Calculated properties

thermal ALD of MoSi2 on Mo/Si-terminated tetragonal MoSi2(110) from MoH2Cp2, then SiH4, then H2, doses: 10 Pa for 2 s then 100 Pa for 10 s then 100 Pa for 10 s, with 5 s purges by a mean-field microkinetic model on r2SCAN+rVV10//rev-vdW-DF2 (worse than guessing on published processes) (remark: this model missed its lab check; the precursor already loosens a ligand as it lands; the model has no sink for the precursor's carbon, so any that stays limits growth; no growth of MoSi2, with solid C favoured; that may be false, as this functional puts deposition too far uphill) => net Mo loading per cycle at T = 400 °C 0.0063 atoms/nm², net Si loading per cycle at T = 400 °C 0.013 atoms/nm²